First-principles data

r2SCAN gives Ni2CuB [No. 12] a formation energy of -0.17 eV per atom.

r2SCAN+rVV10 gives Sm2TlTe [No. 63] a formation energy of -1.14 eV per atom.

r2SCAN+U gives K8Na4Sc2Sb(AsF6)F18 [No. 123] (NM calculation) a formation energy of -3.15 eV per atom.

HSE06 predicts that Cd2Ge2As3P [No. 5] has a formation energy of -0.14 eV per atom.